DFT results

RPBE ΔSCF on r2SCAN+rVV10 geometries gives a surface W atom (bonded to 10 W, and to O of the adsorbate; 0.3 Å above the adsorbate-free surface's top heavy atom) beside reacted Si(OEt)4 (split into C6H15O3Si (on W) and C2H5O (on W)) on clean W(110) (adsorption density 0.88 nm⁻²) (remark: its lab check passed, but had no case like this; other products may be lower) an E<sub>B</sub>(W 4f7/2) (E<sub>F</sub> = 0, calibrated to one experimental line) of 31.83 eV and a W 4f7/2 chemical shift referenced to the substrate's own W 4f7/2 line of 0.44 eV.